First-principles data

crystal, space group, case, theory, remark, result
intermetallic Lu2ZnNi2, Immm, "ε_[100] = -4.5%, uniaxial", r2SCAN, -, density of states N(E) averaged over approximately EF ± 0.2 eV 0.675 states/eV per atom; strain energy per atom 12.23 meV atom⁻¹; uniaxial stress σ (positive in tension) -4.452 GPa
LaPd3Ge, Imma, -, vdW-DF-cx, -, density of states N(E) averaged over approximately EF ± 0.2 eV 0.546 states/eV per atom
NbTi4N5 (niobium titanium nitride), I4/mmm, -, rev-vdW-DF2, -, density of states N(E) averaged over approximately EF ± 0.2 eV 0.420 states/eV per atom
AlTaSe4 (aluminum tantalum selenide), P2/m, -, rev-vdW-DF2, -, density of states N(E) averaged over approximately EF ± 0.2 eV 0.199 states/eV per atom
PdNiGe2, P21/m, -3.6% uniaxial strain along [001], TASK, -, density of states N(E) averaged over approximately EF ± 0.2 eV 0.281 states/eV per atom
Nb2MoS2Se4, P3m1, -1.2% uniaxial strain along [11-20], LDA, -, density of states N(E) averaged over approximately EF ± 0.2 eV 0.613 states/eV per atom
intermetallic Ag7Cu, P4/mmm, biaxially strained by +2% in the (110) plane, vdW-DF-cx, -, density of states N(E) averaged over approximately EF ± 0.2 eV 0.284 states/eV per atom
YRh2P2 (yttrium rhodium phosphide), P4/nmm, -, PBEsol, -, density of states N(E) averaged over approximately EF ± 0.2 eV 0.474 states/eV per atom
intermetallic TaPt3, Pm-3m, biaxially strained by +1% in the (110) plane, PBEsol, -, density of states N(E) averaged over approximately EF ± 0.2 eV 1.249 states/eV per atom; ⟨vF⟩ 2.545 10⁵ m/s; strain energy per atom 3.387 meV atom⁻¹; average of the two in-plane principal stresses (tension taken as positive) 3.763 GPa
Pt4Cu3Al, I4/mmm, -, LDA, -, density of states N(E) averaged over approximately EF ± 0.2 eV 0.385 states/eV per atom
NbSn2SSe5, P3m1, at 1.5 GPa, rev-vdW-DF2, -, density of states N(E) averaged over approximately EF ± 0.2 eV 0.282 states/eV per atom
Co2PtNiSi4, Amm2, -, r2SCAN, -, density of states N(E) averaged over approximately EF ± 0.2 eV 0.242 states/eV per atom; spin polarisation near the Fermi level -32.57 %; highest spin moment of any atom 0.545 Bohr magnetons
intermetallic Nb6GaBi, Pm-3, -, PBEsol, "doubtful: the average over energy may be far from the value at the Fermi level itself, and can even change the other way", density of states N(E) averaged over approximately EF ± 0.2 eV 1.375 states/eV per atom
FeIr6Cu, P4/mmm, -2.4% uniaxial strain along [110], PBEsol, -, density of states N(E) averaged over approximately EF ± 0.2 eV 1.326 states/eV per atom; spin polarisation near the Fermi level 18.41 %; highest spin moment of any atom 2.284 Bohr magnetons; strain energy per atom 11.25 meV atom⁻¹; uniaxial stress σ (positive in tension) -11.26 GPa
ZrNiGe4 (zirconium nickel germanide), P4/mmm, -, LDA, -, density of states N(E) averaged over approximately EF ± 0.2 eV 0.445 states/eV per atom
PdNb2S6 (palladium niobium sulfide), C2/m, -, r2SCAN+rVV10, -, density of states N(E) averaged over approximately EF ± 0.2 eV 0.142 states/eV per atom
intermetallic Ti3Sn, Pm-3m, biaxially strained by +1.6% in the (001) plane, r2SCAN+SOC, "doubtful: the average over energy may be far from the value at the Fermi level itself, and can even change the other way", density of states N(E) averaged over approximately EF ± 0.2 eV 1.232 states/eV per atom
Ca2FeBiO6 (calcium iron bismuth oxide), C2/m, -, LDA, not the ground state, density of states N(E) averaged over approximately EF ± 0.2 eV 0.220 states/eV per atom; spin polarisation near the Fermi level -66.36 %; highest spin moment of any atom 2.242 Bohr magnetons
intermetallic Y2AuMg, Fm-3m, biaxially strained by +2% in the (111) plane, HSE06, -, density of states N(E) averaged over approximately EF ± 0.2 eV 0.572 states/eV per atom; ⟨vF⟩ 5.549 10⁵ m/s
Co2WGe3 (cobalt tungsten germanide), P-4m2, -, SCAN, -, density of states N(E) averaged over approximately EF ± 0.2 eV 0.191 states/eV per atom
Y4AlSb5 (yttrium aluminum antimonide), I4/m, -, r2SCAN, -, density of states N(E) averaged over approximately EF ± 0.2 eV 0.264 states/eV per atom
MoAs2 (molybdenum arsenide), Cmc21, "(001) in-plane biaxial strain of +2%, no out-of-plane cell relaxation", HSE06, -, density of states N(E) averaged over approximately EF ± 0.2 eV 0.103 states/eV per atom
NpRh2Ge2, I4/mmm, -, r2SCAN, -, density of states N(E) averaged over approximately EF ± 0.2 eV 0.501 states/eV per atom; spin polarisation near the Fermi level 17.88 %; highest spin moment of any atom 3.958 Bohr magnetons
intermetallic W2Ru7Ni, P3m1, -, PBEsol+SOC, -, density of states N(E) averaged over approximately EF ± 0.2 eV 0.907 states/eV per atom